Simulation summary

compound & case & functional & remark & result \\
\hline
shorted MIM capacitor with a monoclinic (P21/c) HfO$_{2}$(001) dielectric and W(110) electrodes & 8 cation planes thick, clamped to the polar phase's lattice, twofold axis a along the polar phase's long axis, bcc W strained to fit the film, abrupt single-domain model & PBEsol on r2SCAN+rVV10 geometries & not checked against measurements & energy relative to the same capacitor with the film in the polar phase -12 meV per formula unit; part of the energy relative to the polar capacitor that comes from the two interfaces and the field 0.40 J/m² \\
(100)-oriented tetragonal ZrO$_{2}$ film (P42/nmc) sandwiched between short-circuited silicon-terminated CoSi$_{2}$(001) electrodes & 8 cation planes thick, clamped to the polar phase's lattice, pseudocubic indices, fourfold axis in the plane along the polar phase's long axis, fluorite-type CoSi2 strained to fit the film, abrupt single-domain model & RPBE on r2SCAN+rVV10 geometries & not checked against measurements; the film's middle turned polar & energy relative to the same capacitor with the film in the polar phase 4 meV per formula unit \\